Computed values

Compound	Symmetry	System	Theory	Remark	m<sub>e</sub>* [m_0]	expt.
ordered Mg<sub>0.125</sub>Cd<sub>0.5</sub>Zn<sub>0.375</sub>O	Pm, #6	under uniaxial strain of -2.4% in the [001] direction	DFT (PBEsol)	doubtful: the gap is so narrow that the bands may be inverted	0.07	-
InGaAl2N4	P3m1	-	DFT (PBE)	-	0.19	-
Sc<sub>2</sub>Ge<sub>2</sub>O<sub>5</sub>	P-3m1, #164	-	DFT (PBE)	-	0.61	-
Pb<sub>2</sub>ScTaS<sub>6</sub>	C2/m, #12	-	TPSS	doubtful	0.45	-
ordered Li<sub>2</sub>TiSi<sub>0.5</sub>Ge<sub>0.5</sub>O<sub>5</sub>	P-4m2, #115	+3.6% biaxial strain in (001), no Poisson relaxation	DFT (PBEsol)	-	2.75	-
PbBi<sub>2</sub>SnO<sub>6</sub>	R3, #146	-1% (10-10) biaxial strain	DFT-LDA	doubtful: the k-points may have missed a band edge, or a crossing of bands	0.97	-
1T-hafnium disulfide	P-3m1, #164	-	PBE+D3(BJ)	-	0.55	-
Cu<sub>3</sub>TaAs<sub>2</sub>I<sub>2</sub>	Cmm2, #35	+1.5% biaxial strain in (010), no Poisson relaxation	r2SCAN meta-GGA	-	1.24	-
wurtzite silicon carbide	-	-	DFT (PBE)	-	0.36	SiC (α, P63mc): electron mass 0.6 m_e (averaged effective mass)
Li<sub>2</sub>NbAsO<sub>6</sub>	R3, #146	-	DFT (PBE)	doubtful	1.10	-
Pb4GeSeTe4	R3m	+1.6% biaxial strain in the (0001) plane	DFT (PBE)	doubtful: the gap is so narrow that the bands may be inverted	0.47	-
CdPb<sub>3</sub>O<sub>4</sub>	P4mm, #99	-	PBE+D3(BJ)	-	0.50	-
ordered Sn<sub>0.5</sub>Ge<sub>0.25</sub>Si<sub>0.25</sub>O<sub>2</sub>	P2/m, #10	+2.25% (001) biaxial strain	r2SCAN+D3(BJ)	-	0.22	-
ordered MgSn<sub>0.5</sub>Ge<sub>0.5</sub>N<sub>2</sub>	Pc, #7	-	GLLB-SC	-	0.25	-
ordered Ba<sub>0.5</sub>Ca<sub>0.5</sub>WO<sub>4</sub>	I-4, #82	at a pressure of 15 GPa	DFT-LDA	-	1.96	-
ScYN2	P3m1	-	DFT (PBEsol)	-	0.67	-
NaYC2O6	C2	-1.6% uniaxial strain along [100]	DFT (PBE)	doubtful	2.10	-
aluminum niobate (AlNbO<sub>4</sub>)	P-4m2, #115	at a pressure of 5 GPa	vdW-DF	doubtful	0.79	-
ordered Mg<sub>0.5</sub>Zn<sub>0.5</sub>O	R-3m, #166	-2% (0001) biaxial strain	GLLB-SC	-	0.33	-
Sr<sub>3</sub>Si<sub>2</sub>P<sub>4</sub>	C2/c, #15	in the unit cell of Sr<sub>3</sub>Si<sub>2</sub>As<sub>4</sub>	DFT (PBEsol)	-	0.42	-
ScAlO3	R32	at 2 GPa	DFT-LDA	-	1.77	-
α-silicon nitride	-	-1% (0001) biaxial strain	GFN1-xTB (tight binding)	-	0.90	Si3N4 (amorphous): electron mass 0.5 m_e (film, approximate value)
Mg<sub>2</sub>HgS<sub>3</sub>	P3m1, #156	-	DFT (PBEsol)	-	0.16	-
calcite-type zinc carbonate	-	+3% (10-10) biaxial strain	DFT (PBE)	-	0.66	-
Ca<sub>2</sub>HfSnO<sub>6</sub>	Fm-3m, #225	-	DFT (PBEsol)	-	0.36	-
Ga<sub>5</sub>InN<sub>6</sub>	P3m1, #156	-0.5% (0001) biaxial strain	r2SCAN meta-GGA	-	0.16	-
Cs2CdSeSO6	R3m	at 3 GPa	DFT-LDA	-	0.64	-
ScGaAl<sub>2</sub>Se<sub>6</sub>	R3, #146	-	DFT (PBEsol)	-	0.36	-
Ag<sub>3</sub>AsSe<sub>3</sub>	R3c, #161	-	mBJ	-	0.53	-
ScInGaN<sub>3</sub>	Imm2, #44	-	optB88-vdW	-	0.20	-
CSiO<sub>4</sub>	F-43m, #216	-	DFT (PBEsol)	-	0.64	-
gamma-copper(I) iodide	F-43m, #216	-	rSCAN	-	0.18	electron mass 0.3 m_e (γ, zincblende)